First-principles data

rev-vdW-DF2 gives the band of the C-C stretch of CH2 bonded to C and Si (mixed with the rock of CH3 bonded to C; C-C stretch of CH3 bonded to C; the lower in wavenumber of 2 such; one mode per cell) at the reacting site after the step O-H* + Si(nPr)(OMe)3 → O-Si(nPr)(OMe)2* + MeOH on α-cristobalite SiO2(101) with 4.9 single silanols per nm² (1.6 nm² cell) (remark: the product may have lower forms) an average length of the stretching bonds of 1.542 Å.

PBEsol predicts that the band of the symmetric N-H stretch of weakly hydrogen-bonded NH2 bonded to Hf and Si (one mode per cell) at the reacting site after the step N-HfCl3* + NH3 → N-HfCl2(NH2)* + HCl (earlier: HfCl4 binds at N-H and loses Cl as HCl) on (0001) face of beta-Si$_3$N$_4$ carrying 6.0 NH$_2$ sites and 6.0 NH sites per nm² (cell area 1.5 nm²) (remark: the product may have lower forms) has an average length of the stretching bonds of 1.024 Å.

PBEsol predicts that the band of the antisymmetric Hf-Cl stretch of Cl bonded to Hf (mixed with the motion of the slab's own bonds; one mode per cell) at the reacting site after the step N-H* + HfCl4 → N-HfCl3* + HCl on NH$_2$/H-terminated Si(100)-(2×1) (one of each per dimer, all NH$_2$ on the same side of the dimer row) (cell area 1.2 nm²) (remark: the product may have lower forms) has an average length of the stretching bonds of 2.402 Å.